PBEsol gives a (100)-oriented surface of PrCuSb2 (P4/nmm) (film thickness 4.3 Å) a surface formation energy of 0.85 J/m^2.
r2SCAN gives a neutral Sn-on-Ta antisite in TaSn2 (I4/mcm) (24 atoms/cell) a DOS within ~0.4 eV of EF of 0.517 states/eV per atom.
r2SCAN gives a (10-10)-oriented surface of PdNiCu2 (R-3m) (film thickness 5.2 Å) (remark: doubtful) a work function of 4.65 eV.
PBEsol predicts that Sc2V2AsP3O16 (Cm) has a mean atomic volume of 11.4 Å^3/atom.
PBEsol gives IrPtTe6 (R-3) a DOS within ~0.2 eV of EF of 0.391 states/eV per atom, a G_VRH of 38.42 GPa, a Young's modulus (Voigt–Reuss–Hill average) of 99.88 GPa, an elastic constant C11 of 147.2 GPa, an elastic constant C12 of 51.27 GPa and an elastic constant C13 of 61.28 GPa.
MACE-MPA-0 (machine-learned potential) predicts that substitutional Pd on the Al site (next to 9 Al and 3 Mn) in gamma2-Mn5Al8 (substitution level 1/16) has a ΔE_sub of -1.33 eV.
r2SCAN gives a thin film exposing the (110) face of CaLa4Au5 (t_film ≈ 10 Å, surface ∥ parent {110}_cubic) a work function of 2.77 eV.
PBEsol predicts that a neutral Ba vacancy in BaRh2Zn2 (I4/mmm) (25-atom cell, from the pure elements) has a ΔEf of 3.50 eV.
r2SCAN gives substitutional Ni on the Pd site (site 1 of 3) in PtPd5Ag4 (P4/mmm) (substitution level 1/20) a unit cell dimension a of 2.797 Å, a lattice parameter c of 20.11 Å, a ⟨d⟩ from the doped site to its 12 NNs of 2.797 Å and a lattice volume change on a per-atom basis of -0.423 %.
PET-OMat-S (machine-learned potential) predicts that Hf6FeNi (I4/mmm) has an elastic constant C44 of 54.60 GPa, a Voigt-Reuss-Hill Poisson ratio ν_VRH of 0.313, a vL (polycrystal) of 3.750 km s⁻¹, a polycrystalline shear wave velocity of 1.957 km s⁻¹ and a Debye temperature from elastic wave velocities of 244.9 K.
PBEsol gives CoNiCu3Al5 (P4mm) a DOS within ~0.2 eV of EF of 0.271 states/eV per atom, a spin polarisation near the Fermi level of -10.80 % and a largest local spin magnetic moment μ_spin of 0.508 Bohr magnetons.
HISS predicts that a (110)-oriented surface of Mg3Zn2In (P4/mmm) (film thickness 6.9 Å) (remark: doubtful) has a DOS within ~0.2 eV of EF of 0.278 states/eV per atom.
r2SCAN predicts that W6Co3NiAl6 (P-6) has a calculated Eg of 0.00 eV.
vdW-DF-cx predicts that Ta2Re3W2 (Cm) (remark: doubtful: it includes the strain energy of another functional's geometry) has a mixing energy relative to Ta2W5 and Ta2Re5 in the C2/m structure of -43.12 meV/atom.
LDA gives a neutral Al vacancy defect (next to 10 Al) in LaFeAl11 (P-1) (26-atom supercell, referenced to the pure elements) (remark: doubtful: it includes the strain energy of another functional's geometry) a ΔEf of 0.33 eV.
PBEsol predicts that the (10-11) surface of BaFe2H6 (P6/mmm) (9.2 Å film) has a work function of 3.58 eV.